Fe3PtN in R-3m, O substituting for N, 1 in 7 by HISS -> total magnetization of the cell 67.16 μ_B, maximum site-projected spin moment 3.322 μ_B
pilsenite (Bi4Te3) in R-3m, no. 166, Ti_Bi defect (3-fold site), 1 in 16 by DFT-PBEsol (remark: doubtful) -> total magnetization of the cell 0.453 μ_B, maximum site-projected spin moment 0.241 μ_B
Sn3GeSi8 in P3m1, no. 156, V_Sn^× defect (next to 3 Ge and 1 Sn), 48-atom cell by DFT-r2SCAN (remark: doubtful: the moment doesn't fit the electron count, so bands are partly filled on this k-mesh) -> total magnetization of the cell 1.554 μ_B, maximum site-projected spin moment 0.131 μ_B
Fe3Te4 in R-3, no. 148, Cl_Te defect (3-fold site), 1 in 16 by DFT-HSE06 (remark: doubtful: the cells may be in different spin or electronic states, so their differences needn't come from the stated change) -> total magnetization of the cell 29.67 μ_B, maximum site-projected spin moment 3.028 μ_B
K2CuNbS4 in Fddd, no. 70, Pb_Cu defect, 1 in 4 by DFT-PBEsol -> total magnetization of the cell 1 μ_B, maximum site-projected spin moment 0.166 μ_B
copper zinc silicon sulfide in Pc, no. 7, Br_S defect (site 2 of 4), 1 in 16 by r2SCAN+D3(BJ)-ATM -> total magnetization of the cell 1 μ_B, maximum site-projected spin moment 0.275 μ_B
MgLa2SiO6 in I4/m, no. 87, Au_Mg defect, 1 in 4 by DFT-PBEsol -> total magnetization of the cell 1 μ_B, maximum site-projected spin moment 0.453 μ_B
Ba2SiSe4 in Ama2, no. 40, B_Si defect, 1 in 4 by PBEsol+D3(BJ) -> total magnetization of the cell 1 μ_B, maximum site-projected spin moment 0.134 μ_B